Within PET-MAD-S 1.6 (machine-learned potential), the (0001) surface of HfSn2 (P6222) (5.1 Å film) is found to have a surface energy of 1.2 J/m².
Within r²SCAN+D3(BJ), the (101) face of Th2Cu (I4/mcm, #140) (8.9 Å slab) (remark: doubtful: it includes the strain energy of another functional's geometry) is found to have a surface energy of 1.5 J/m².